Calculated properties

supported Mo_2 cluster on a single layer of MoTe2, before reaction with the surface
functional: HSE06+D3(BJ)//r2SCAN+rVV10
remark: the same calculation in r2SCAN+rVV10 missed its lab check; rests on an intact structure that is metastable against reacting with the surface
energy of the heaped or upright form less the flat-lying form: 0.19 eV

hydroxylated (-111) face of monoclinic-phase HfO2 bearing 2.3 terminal and 2.3 bridging OH groups per square nanometer, N atom (bonded to H and 2 Si, and to Hf of the surface; donating an H bond to O) of intact adsorbed SiMe3(NHSiMe3), adsorbed at an areal density of 0.76/nm²
functional: r2SCAN ΔSCF on r2SCAN+rVV10 geometries
remark: not checked against measurements
core-level N 1s binding-energy shift (relative to N bonded to H and 2 Si in gaseous SiMe3(NHSiMe3)): 0.10 eV
initial-state part of the N 1s shift (relative to N bonded to H and 2 Si in gaseous SiMe3(NHSiMe3)): 1.51 eV
final-state (screening) part of the N 1s shift (relative to N bonded to H and 2 Si in gaseous SiMe3(NHSiMe3)): -1.41 eV